Computed values

Task: estimate the HSE result for CrAuTe4 (P2/m, no. 10).
Answer: theoretical band-gap energy 0.00 eV

Q: What does r²SCAN give for GaTi4PN2 (P-6m2, no. 187)?
A: The λ at the reflectance dip is 700 nm and the reflectance at the dip is 51 %.

Q: What does r²SCAN+U give for IrCrFeO6 (P-31c, no. 163)?
A: The logarithmic volume derivative of the magnetic moment is 0.49 and the bulk modulus is 188 GPa.

Task: estimate the r²SCAN result for Ga5AuCa2 (Cmcm, no. 63).
Answer: mean atomic volume 20.3 A^3/atom

Task: estimate the r²SCAN+rVV10 result for Sr2Pd3AgBi4 (P-4m2).
Answer: nearest-neighbour bond length d(Pd–Bi) 2.68 angstrom, nearest-neighbour bond length d(Ag–Bi) 2.83 angstrom and nearest-neighbour bond length d(Sr–Bi) 3.59 angstrom

Task: estimate the r²SCAN+rVV10 shifted to the HSE06 gap result for KIBr4 (I4/mcm).
Answer: long-wavelength refractive index 2.34, optical permittivity ε_opt 5.50, 589 nm refractive index 2.74, optical birefringence (λ → ∞) 0.452, birefringence at a wavelength of 589 nm 0.684 and optical absorption edge at 1 μm⁻¹ (direct transitions only) 2.66 eV

Q: What does HSE give for Co5Sr6O15 (C2, no. 5)?
A: The theoretical band-gap energy is 2.40 eV.

As measured, Sc2O3 (Ia-3) has a bulk modulus of 154 GPa.
Q: What does r²SCAN give for cubic scandium oxide (Ia-3, no. 206)?
A: The pressure coefficient of the band gap dE_g/dP is 8.5 meV/GPa, the theoretical band gap volume deformation potential is -1.55 eV, the theoretical rate of change of the minimum vertical gap with the natural logarithm of volume is -1.55 eV and the bulk modulus is 182 GPa.

Task: estimate the r²SCAN result for olivine-type MgCaGeO4.
Answer: electron m* (∥ c) 0.41 m_0, electron mass parallel to the b-axis 0.46 m_0 and conduction-band effective mass along a 0.47 m_0

Task: estimate the r²SCAN result for Ni2MnV (P4/mmm, no. 123).
Answer: modulus of the manganese nuclear quadrupole coupling e²Qq/h 6.56 MHz, maximum manganese nuclear quadrupole resonance (NQR) frequency 1.97 MHz, zz component of the Ni electric-field-gradient tensor in its principal axis system 1.60 ×10²¹ V/m², Ni-site field-gradient asymmetry parameter 0.23, modulus of the nickel nuclear quadrupole coupling e²Qq/h 6.28 MHz and maximum nickel nuclear quadrupole resonance (NQR) frequency 3.17 MHz

Q: What does r²SCAN give for Y4GeAs2 (I-42d, no. 122)?
A: The 11 component of the elastic stiffness tensor in Voigt notation is 141 GPa, the 12 component of the elastic stiffness tensor in Voigt notation is 40.8 GPa, the 13 component of the elastic stiffness tensor in Voigt notation is 44.8 GPa, the 33 component of the elastic stiffness tensor in Voigt notation is 145 GPa, the 44 component of the elastic stiffness tensor in Voigt notation is 30.4 GPa and the 66 component of the elastic stiffness tensor in Voigt notation is 32.3 GPa.

Q: What does r²SCAN give for Cr2Nb2C3 (C2/m, no. 12)?
A: The 44 component of the elastic stiffness tensor in Voigt notation is 151 GPa, the 55 component of the elastic stiffness tensor in Voigt notation is 119 GPa, the 66 component of the elastic stiffness tensor in Voigt notation is 203 GPa, the 15 component of the elastic stiffness tensor in Voigt notation is -1.9 GPa, the 25 component of the elastic stiffness tensor in Voigt notation is -32.2 GPa and the 35 component of the elastic stiffness tensor in Voigt notation is 3.1 GPa.